When rhombohedral BaLa2Ir [R-3m, no. 166] is calculated with PBEsol, the lowest q = 0 optical phonon frequency ν_opt (minus sign if imaginary) is 25.08 cm-1.
We ran SevenNet-l3i5 (machine-learned potential) on tetragonal RuCu4Au4 [I4/mmm, no. 139] (remark: doubtful: it relaxed to a cell whose proportions differ from the given one's by over 8%) and found that its lowest q = 0 optical phonon frequency ν_opt (minus sign if imaginary) is 33.06 cm-1.
We ran r²SCAN on cubic RuPtRhAl [F-43m, no. 216] and found that its lowest q = 0 optical phonon frequency ν_opt (minus sign if imaginary) is 72.48 cm-1.
When trigonal CsGeBiCl6 [P312, no. 149] is calculated with HISS, the lowest q = 0 optical phonon frequency ν_opt (minus sign if imaginary) is -99.45 cm-1.